Crystal; Space group; System; Method; Remark; Result
tetragonal (P42/nmc) Hf0.5Zr0.5O2 doped with Si on 3.12% of the cation sites, plus uncompensated vacancies on 3.12% of the O sites; -; stress-free, one quasi-random Zr16Hf15SiO62 cell; r2SCAN+rVV10; not checked against measurements; computed E_gap (counting any defect levels) 1.08 eV
amorphous Ga-Zn oxide (Ga:Zn = 5:1); -; "Ga atom (neighbours O at 1.79, 1.82, 1.89 and 1.90 Å; nearest metal Ga at 2.89 Å; 4.61 Å from the defect) at an O vacancy holding two H (charge +1; as H2; the missing O was bonded to 3 Ga; nearest metals Ga at 1.7 Å, Ga at 2.6 Å, Ga at 2.8 Å, Ga at 2.9 Å and Ga at 3.4 Å)"; r²SCAN; "a learned potential made the glass; this form is never the stable one in HSE06"; "s-projected atomic spin population (PAW sphere) 0.001 electrons; np↑ − np↓ within the atomic PAW sphere 0.001 electrons; local d spin magnetization in the PAW sphere 0.000 electrons"
gas-phase dissociation RuCpCl⁻ → RuCp + Cl⁻; -; -; ωB97M-V//ωB97X-D3(BJ); "not checked against measurements; a ground state's spin is unsure"; E_diss at 0 K 2.13 eV
CH3C adlayer on the Al-terminated Al3Ta(110) surface; -; 1.4 nm² cell; r2SCAN+rVV10//rev-vdW-DF2; "not checked against measurements; the surface itself rearranges; at best metastable in rev-vdW-DF2; lies above a mixture of thinner and denser layers in rev-vdW-DF2"; mean formation energy per adsorbate at 9.3 per nm², against CH4(g) and H2(g) 2.90 eV
an isolated pair of neutral Be and Ar atoms; -; lowest electronic state found, head-on collision, by centre-of-mass energy; scalar-relativistic LDA; not checked against measurements; "r_min(E = 1000 eV) 0.2709 angstrom; r_min(E = 3000 eV) 0.1472 angstrom"
reaction Rh(CH2CHCHCH2)* + O* → Rh* + CH2CHCHCH2O* on Rh(111); -; -; r2SCAN+rVV10//rev-vdW-DF2; "the same calculation in rev-vdW-DF2 missed its lab check; the saddle is only one stage's, and another may be higher; DFT didn't follow the whole path; the slab's lower magnetic state isn't used"; Ea relative to separately adsorbed reactants 1.70 eV
atomic H adsorbed on Ru(10-15) precovered with 1.8 PhEt per nm²; -; 1.69 nm² cell, PhEt: ethylbenzene; rev-vdW-DF2; -; d_min(H–Ru), adsorbate H to surface Ru 1.80 angstrom
α-cristobalite SiO2(101) (4.9 single silanols per nm²) with adsorbed GeF4; -; coverage 0.61 per nm², reacted: split into GeOHF3 (with OH from the surface, unbound) and F (on Si), 1 Ge-F bond opened; HSE06-D3//r2SCAN+rVV10; "the same calculation in r2SCAN+rVV10 missed its lab check; other products may be lower"; reactive adsorption energy relative to the gas-phase molecule (negative = exothermic) -0.92 eV
amorphous In-Ga-Zn-O (In:Ga:Zn = 1:3:2); -; "O atom (bonded to 1 In, 1 Ga and 1 Zn; 2.84 Å from the defect) at interstitial H (charge +1; as a hydroxyl; nearest metals Zn at 2.4 Å, Zn at 2.5 Å, In at 2.6 Å, Zn at 2.7 Å and Zn at 3.0 Å)"; LAK on r2SCAN geometries; "such values missed their lab check; a learned potential made the glass; the sign means little, as η is near 1"; ¹⁷O quadrupolar coupling constant C_Q 4.36 MHz
wurtzite GaN; P63mc; Si on N's site, net spin 1 μB at charge +4 and 0 μB at charge +3, in a metastable form at charge +4; DD-r2SCAN; "it has rearranged away from the named sites; one charge is never the lowest (negative U); the same atoms are lower as another defect; an unsure charge correction; from an extrapolated curve; such barriers missed their lab check, and real ones can be far lower"; ΔEb for electron capture, q = +4 (classical, from potential energy curves along the configuration coordinate) 1.84 eV
wurtzite aluminum nitride; -; lead replacing aluminum, charge -1; HSE06; -; "Pb-N bond length (3 nearest N atoms) 2.24 angstrom; Pb–N bond-stretching stiffness for each of the 3 N atoms closest to Pb 9.0 eV/Å²; Pb–N distance (4th nearest N atom) 2.58 angstrom; Pb–N stretching force constant for the 4th nearest N atom 2.4 eV/Å²"
Ge:P (Fd-3m, [P] = 3.4×10²⁰ cm⁻³, 0.781% of Ge sites); -; periodic array of neutral dopants, at the undoped r2SCAN lattice, no spin-orbit coupling, conduction band edge taken at L; r²SCAN; the same calculation in HSE06 missed its lab check; "Moss–Burstein shift from rigid-band filling of the pure host to the same electron concentration 0.373 eV; Drude effective mass of the dopant-free host with as many conduction electrons, modelled with rigid bands 0.146 m₀; unscreened free-carrier plasma energy from rigid filling of the undoped host's conduction bands to the same electron concentration 1.80 eV"
Si(001)-(2×1), otherwise clean, 1 subsurface Ga atom under the site; -; reaction Cl* + H* → HCl(g) (recombinative desorption) at neighbouring atoms of two dimers in one row (Si-Cl and Si-H), 2.36 nm² cell; rev-vdW-DF2//r2SCAN+rVV10; not checked against measurements; reaction energy ΔEr to the isolated products 2.35 eV
amorphous indium gallium oxide with an atomic In:Ga ratio of 1:1; -; "In atom (neighbours O at 2.03, 2.07, 2.08 and 2.12 Å; nearest metal In at 3.25 Å; 2.13 Å from the defect) at an O vacancy (charge +1; the missing O was bonded to 3 In and 1 Ga; nearest metals In at 1.9 Å, In at 2.1 Å, Ga at 2.4 Å, In at 2.6 Å and In at 3.8 Å)"; r²SCAN; "not checked against measurements; a learned potential made the glass; this method's Ga and In couplings were 30 to 70% too small in two measured radicals; the isotropic part lacks core polarization; this form is never the stable one in HSE06"; "isotropic ¹¹⁵In HFCC 365 MHz; ¹¹⁵In A-tensor principal value (smallest by absolute value) 343 MHz; second-strongest principal hyperfine coupling to the indium-115 nucleus 349 MHz; principal value of A(¹¹⁵In) with the largest magnitude 403 MHz"
electron-impact fragmentation of PtCl(CO)2 gas into the anion PtCl(CO)⁻ and the cation CO⁺; -; -; r2SCAN-D4//ωB97X-D3(BJ); not checked against measurements; 0 K thermochemical threshold energy 11.57 eV
ZrCl4 adsorbed on the clean TiN(100) surface; -; coverage 0.86 per nm², intact; r2SCAN+rVV10; -; "d_min(Cl_ads-Ti_surf) 2.58 angstrom; d_min(Zr_ads-N_surf) 2.07 angstrom; largest adsorption-induced change in Zr-Cl bond length 0.164 angstrom"